With r2SCAN meta-GGA, we obtain for SrLaMgTaO₆ (F4̄3m) a distance between the nearest tantalum and oxygen atoms of 1.97 Å, a distance between the nearest magnesium and oxygen atoms of 2.01 Å, a distance between the nearest lanthanum and oxygen atoms of 2.81 Å and a distance between the nearest strontium and oxygen atoms of 2.81 Å.

With r2SCAN meta-GGA, we obtain for Fe3Ir3Si2 (R3m) a magnetic polarization J of 1.20 T and a spin polarisation P(EF) of -36 %.

With r2SCAN+rVV10, we obtain for C5H6N2OS (P21/c) an unsigned quadrupole coupling constant (QCC) of S of 34.7 MHz and a highest zero-field quadrupole resonance frequency of the S nuclei of 18.7 MHz.

Calculations on LaNbSn intermetallic (P4/nmm) with r2SCAN meta-GGA yield a computed SOC-corrected band gap of 0.00 eV.

With r2SCAN meta-GGA, we obtain for Ti₃Ga₂N (titanium gallium nitride) (P4₁32) a n(Ti 3d) per atom summed over filled states of 2.8, an occupied Ti 3d band center relative to the Fermi level of -1.69 eV, a n(Ga 4s) per atom summed over filled states of 1.0, an occupied Ga 4s band center relative to the Fermi level of -7.48 eV, a n(Ga 4p) per atom summed over filled states of 2.5 and an occupied Ga 4p band center relative to the Fermi level of -3.31 eV.

Calculations on RbMn₃AlO₈ (rubidium manganese aluminum oxide) (Cm) with r2SCAN+U yield an effective mass of holes in the b direction of 8.7 m₀, a m* of holes at 4° from the normal to (001) of 20 m₀ and a mh at 4° to [100] of 30 m₀.

Calculations on Fe6CoPt12 (R-3) with r2SCAN meta-GGA yield a magnetic polarization J of 1.13 T and a spin polarisation P(EF) of -51 %.

With r2SCAN meta-GGA, we obtain for SrYCuSe₃ (strontium yttrium copper selenide) (Cmcm) a zz component of the Sr electric-field-gradient tensor in its principal axis system of -2.27 ×10²¹ V/m², an asymmetry parameter η of the Sr EFG tensor of 0.92, an unsigned quadrupole coupling constant (QCC) of Sr of 16.7 MHz, a highest zero-field quadrupole resonance frequency of the Sr nuclei of 2.59 MHz, a zz component of the Y electric-field-gradient tensor in its principal axis system of -0.74 ×10²¹ V/m² and an asymmetry parameter η of the Y EFG tensor of 0.57.

Calculations on Mg14NbSb (P-6m2) with r2SCAN meta-GGA yield a zz component of the Nb electric-field-gradient tensor in its principal axis system of -1.89 ×10²¹ V/m², an asymmetry parameter η of the Nb EFG tensor of 0.87, an unsigned quadrupole coupling constant (QCC) of Nb of 14.6 MHz, a highest zero-field quadrupole resonance frequency of the Nb nuclei of 2.28 MHz, a zz component of the Sb electric-field-gradient tensor in its principal axis system of -2.11 ×10²¹ V/m² and an asymmetry parameter η of the Sb EFG tensor of 0.09.

With r2SCAN+rVV10, we obtain for C6H12O4·H2O (C2) an electron effective mass of 2.60 m₀.

Calculations on C₁₅H₁₆AlN₃O (P1̄) with r2SCAN+rVV10 yield a mean Bader atomic volume of nitrogen of 11.8 Å3, a mean Bader atomic volume of hydrogen of 7.0 Å3, a mean Bader atomic volume of aluminum of 4.1 Å3, a mean Bader atomic volume of carbon of 10.6 Å3 and a mean Bader atomic volume of oxygen of 14.2 Å3.

With r2SCAN+rVV10, we obtain for BaAs₂Se₄ (Cc) a volume of 29 Å3/atom.

Calculations on Ca₃Ir₄Si₄ (calcium iridium silicide) (Immm) with r2SCAN meta-GGA yield a resistivity × MFP, worst axis of 48.8 ×10⁻¹⁶ Ω m².

Calculations on CdCoSnO₄ (cadmium cobalt tin oxide) (Imma) with r2SCAN+U yield a volume of 13 Å3/atom.

With r2SCAN+rVV10, we obtain for Ba₅Sn₂Bi₅ intermetallic (C2/m) a volume of 39 Å3/atom.

With r2SCAN+rVV10, we obtain for C17H21BrO (P21) a n(Br 4p) per atom summed over filled states of 5.0 and a DOS-weighted average of E − E_VBM over occupied Br 4p states of -2.58 eV.

Calculations on CuAs₂Se (P3m1) with r2SCAN+rVV10 (remark: metallic, and in good metals electrons carry most of the heat) yield a B/G ratio of 2.03, a longitudinal wave velocity of 3.88 km s⁻¹, a shear wave velocity of 2.11 km s⁻¹, a mean acoustic wave velocity of 2.36 km s⁻¹, a Debye temp. of 255 K and a minimum lattice thermal conductivity κ_min of 0.59 W/(m·K).

Calculations on Rh₃Ga intermetallic (Imm2) with r2SCAN meta-GGA yield an ωp of 4.70 eV, a Fermi velocity vF (rms) of 3.46 ×10⁵ m/s, a resistivity–mean free path product (ρλ) of 8.66 ×10⁻¹⁶ Ω m², a plasma frequency along the direction where it is lowest of 3.85 eV, a largest intraband plasma frequency of 5.82 eV and a ρλ product along the best axis of 6.12 ×10⁻¹⁶ Ω m².

With r2SCAN meta-GGA, we obtain for Ca₂ScPd₂ intermetallic (P4/mbm) a resistivity × MFP, worst axis of 23.0 ×10⁻¹⁶ Ω m².

With r2SCAN+rVV10, we obtain for InSn3Se4 (P4/mmm) a L* value of 81, an a* value of -3, a b* (CIELAB color) of -3 and a C*ab of 4.

With r2SCAN meta-GGA, we obtain for Ca₂Hf₃S₈ (calcium hafnium sulfide) (C2/m) a modulus of rigidity of 24.4 GPa, a Young modulus of 64.5 GPa, a Poisson's ratio of 0.32, a density of 4.63 g/cm^3, a bulk modulus B of 59.6 GPa and an elastic anisotropy (universal index) of 1.0.

With r2SCAN meta-GGA, we obtain for CaAlSn (Pnma) a reflectivity (450 nm) of 59 %, a reflectivity (550 nm) of 51 %, a reflectivity (633 nm) of 56 % and a reflectivity (650 nm) of 57 %.

With r2SCAN meta-GGA, we obtain for Ca₃Au₂Sb (calcium gold antimonide) (P3̄m1) a spectral width of the hyperbolic regime of 0.00 eV and an average interband contribution to Im(ε) in the 800–2500 nm range of 25.

With r2SCAN meta-GGA, we obtain for Y₃HfRh₄ intermetallic (P4/mmm) a resistivity × MFP, worst axis of 18.4 ×10⁻¹⁶ Ω m².